Calculated properties

crystal; symmetry; system; method; remark; result
amorphous SiO2 slab bearing 4.1 OH per square nanometer of surface; -; "band of the C-C stretch of CH3 bonded to C (mixed with the N-C stretch of CH2 bonded to C and N; the lower in wavenumber of 2 such; one mode per cell) at the reacting site before the step (O)2Hf(NEtMe)2* + H2O → (O)2Hf(NEtMe)(OH)* + HNEtMe (earlier: Hf(NEtMe)4 binds at O-H and loses NEtMe as HNEtMe, then the grafted group loses NEtMe as HNEtMe to another O-H), 1.5 nm² cell"; rev-vdW-DF2; "such values missed their lab check in r2SCAN+rVV10; one small patch, and a learned potential made the glass"; harmonic wavenumber 872 cm-1
OH/Si(111) at 1 ML coverage (one OH atop each surface Si); -; "band of the Hf-Cl stretch of Cl bonded to Hf (mixed with the motion of the slab's own bonds; 2 modes per cell) at the reacting site after the step O-H* + HfCl4 → O-HfCl3* + HCl, 1.2 nm² cell"; PBEsol; "an idealized termination; the product may have lower forms; less sure, as it couples to atoms that were held"; harmonic wavenumber (intensity-weighted mean) 349 cm-1
amorphous InGaZnO4 slab bearing 6.9 OH per square nanometer of surface; -; band of the wag of SiH2 bonded to N and O (one mode per cell) at the reacting site before the step O-H* + O-SiH2(NHtBu)* → (O)2SiH2* + tBuNH2 (earlier: SiH2(NHtBu)2 binds at O-H and loses NHtBu as tBuNH2), 1.2 nm² cell; PBEsol; "such values missed their lab check in r2SCAN+rVV10; one small patch, and a learned potential made the glass"; harmonic wavenumber 871 cm-1
bare Ru(0001); -; band of the Ru-C stretch of C bonded to O and Ru (one mode per cell) at the reacting site after the step W(CO)6 → W(CO)5* + CO*, 1.0 nm² cell; rev-vdW-DF2; "such values missed their lab check in r2SCAN+rVV10; the product may have lower forms"; harmonic wavenumber 473 cm-1
cubic GaAs; -; Be-on-Ga substitution complexed with a N-on-As substitution, charge -1, C3v symmetry, local vibrational mode: the 2nd highest of 4, shared by the defect's N and Be, 2-fold degenerate; HSE06 at r²SCAN's lattice; -; harmonic wavenumber (64-site cell, one k-point) 488 cm-1
(1-102)-oriented α-Al2O3 with a hydroxylated surface (4.1 terminal and 4.1 bridging OH sites/nm²); -; "band of the rock of CH3 bonded to Si (mixed with the antisymmetric Si-C stretch of CH3 bonded to Si; the 2nd highest in wavenumber of 3 such; 2 modes per cell) at the reacting site after the step O-H* + SiMe3(NMe2) → O-SiMe3* + HNMe2, 1.2 nm² cell"; rev-vdW-DF2; "such values missed their lab check in r2SCAN+rVV10; the product may have lower forms"; harmonic wavenumber (intensity-weighted mean) 741 cm-1
β-Si3N4(0001) with surface densities of 6.0 nm⁻² for NH2 and 6.0 nm⁻² for NH; -; gain peak (mostly the symmetric N-H stretch of weakly hydrogen-bonded NH2 bonded to Hf and Si) in the infrared difference spectrum (after less before, reacting groups only, field normal to the surface, 20 cm-1 line width) of the step N-HfCl2(NH2)* + NH3 → N-HfCl(NH2)2* + HCl (earlier: HfCl4 binds at N-H and loses Cl as HCl, then NH3 replaces the grafted group's Cl with NH2, releasing HCl), 1.5 nm² cell; r²SCAN+rVV10; "such values missed their lab check in r2SCAN+rVV10; the product may have lower forms"; harmonic wavenumber 3389 cm-1
monoclinic ZrO2; P21/c; Ta on Zr's site next to interstitial H, charge -1, C1 symmetry, local vibrational mode: the 3rd highest of 3; PBEsol at r²SCAN's lattice; -; harmonic wavenumber 957 cm-1